Computed values

r2SCAN meta-GGA run on Pt3PdFe2 [Fddd] finished: Fe 3d partial density of states at the Fermi level per eV per Fe atom = 0.52, Pd 4d partial density of states at the Fermi level per eV per Pd atom = 0.38, Pt 5d partial density of states at the Fermi level per eV per Pt atom = 0.39
r2SCAN+rVV10 run on C24H26N4O4 [P-1] finished: Bader partial charge averaged over C sites = 0.28 e, Bader partial charge averaged over H sites = 0.03 e, Bader partial charge averaged over O sites = -1.14 e, Bader partial charge averaged over N sites = -0.73 e
r2SCAN meta-GGA run on AlFe2La [R3m] finished: enthalpy of formation = -0.02 eV atom⁻¹
r2SCAN meta-GGA run on dmitryivanovite (Al2CaO4) finished: energy separation ΔE to the next valence band = 0.00 eV
r2SCAN+rVV10 run on Rb2KScBr6 [P21/c] finished: m_e* at 12° from the ab-plane normal = 7.1 m_e, b-axis electron effective mass = 8.3 m_e, effective mass of electrons at an angle of 12° to the crystallographic a axis = 12 m_e
r2SCAN+rVV10 run on AuGdTe2 [P-421m] finished: CBM effective mass = 0.28 m_e
r2SCAN+rVV10 run on Sr2PaNpS6 [P21/c] finished: enthalpy of formation = -2.16 eV atom⁻¹
r2SCAN meta-GGA run on Al12SrO19 [P63mc] finished: enthalpy of formation = -3.32 eV atom⁻¹
r2SCAN meta-GGA run on Zn7Co5Ca [Imm2] finished: ρ × λ (worst axis) = 24.7 ×10⁻¹⁶ Ω m², spin polarization P of the electric current = 90 %
r2SCAN meta-GGA run on Zn2CaSr3 [P4/mmm] finished: volume = 35.6 Å3/atom
r2SCAN meta-GGA run on GaRh4Mg2Ge [P4/mmm] finished: real part of the dielectric function at 633 nm = 1.2, dielectric loss factor ε″ at 633 nm wavelength = 18
r2SCAN meta-GGA run on Zn5Cu7La [Imm2] finished: average Bader volume per La atom = 20.9 Å³, average Bader volume per Cu atom = 13.9 Å³, average Bader volume per Zn atom = 13.6 Å³